Simulation summary

grain-boundary diffusion of B in the fcc Ir Σ5 (001) twist boundary
functional: RPBE
remark: the same calculation in r2SCAN missed its lab check
segregation energy from its most stable site in bulk Ir (negative if bound): -1.25 eV